Simulation summary

Ag2MgSiS2Se2 in C2 / r²SCAN / hole eff. mass (directional harmonic avg.): 1.188 m_0
AuSrSe$_2$ in C2/m / MGGAC / hole eff. mass (directional harmonic avg.): 0.771 m_0
Al$_6$Si$_5$ in R-3c, +1% uniaxial strain along [0001] / DFT-LDA / hole eff. mass (directional harmonic avg.): 0.340 m_0 / energy difference ΔE with respect to the unstrained lattice: 0.855 meV/atom / stress along the uniaxial loading direction (positive for tension): 1.475 GPa
Ge$_3$Bi$_2$Te$_6$ in R-3m, +5.4% shear strain between [1-100] and [0001] / r2SCAN+rVV10 / hole eff. mass (directional harmonic avg.): 0.166 m_0 / energy difference ΔE with respect to the unstrained lattice: 3.139 meV/atom / τ: 0.168 GPa
Y4Sc3GaO12 in P-1 / r²SCAN / hole eff. mass (directional harmonic avg.): 1.085 m_0
W4Se5Te3 in Cm, +3.6% uniaxial strain along [010] / rev-vdW-DF2 / hole eff. mass (directional harmonic avg.): 0.975 m_0 / energy difference ΔE with respect to the unstrained lattice: 12.64 meV/atom / stress along the uniaxial loading direction (positive for tension): 4.814 GPa
NbTaCs$_6$Se$_8$ in P-43m, on the lattice of Cs6TaNbPo8 / r²SCAN / hole eff. mass (directional harmonic avg.): 2.196 m_0 / median photon energy hν for optical transitions: 5.530 eV
ZnS in P3m1, +2% biaxial strain in the (10-10) plane, other dimensions held / GGA-PBEsol / hole eff. mass (directional harmonic avg.): 0.401 m_0 / energy difference ΔE with respect to the unstrained lattice: 7.506 meV/atom / direction-averaged in-plane stress σ$_{ip}$ (positive for tension): 3.405 GPa [observed: unstrained ZnS (phase not stated): hole mass = 0.57 m_e (average weighted mass)]
H$_6$VO$_3$F$_3$ in R3m, at 6 GPa / GGA-PBEsol (remark: doubtful: the gap is so narrow that the bands may be inverted) / hole eff. mass (directional harmonic avg.): 5.193 m_0
N$_2$O in Pnma, +3.38% shear strain between [001] and [100] / rev-vdW-DF2 (remark: doubtful) / hole eff. mass (directional harmonic avg.): 7.758 m_0
BaKP in F-43m / rSCAN / hole eff. mass (directional harmonic avg.): 1.311 m_0
Ga$_4$In$_2$SeS$_5$ in Cm, +1.8% shear strain between [010] and [100] / PBEsol+D3(BJ) / hole eff. mass (directional harmonic avg.): 0.321 m_0
OsCsF$_6$ in R-3m / OFR2 (remark: doubtful) / hole eff. mass (directional harmonic avg.): 9.074 m_0
TiHfCa$_2$O$_6$ in P4/mcc / AK13 (remark: doubtful) / hole eff. mass (directional harmonic avg.): 0.896 m_0
C$_6$H$_{10}$Br$_2$HgN$_2$S$_4$ in P-1, at 6 GPa / r2SCAN+D3(BJ) / hole eff. mass (directional harmonic avg.): 1.717 m_0
B$_7$As$_3$Sb$_4$ in R3, -3.6% biaxial strain in the (0001) plane / r²SCAN / hole eff. mass (directional harmonic avg.): 0.231 m_0 / direction-averaged in-plane stress σ$_{ip}$ (positive for tension): -13.13 GPa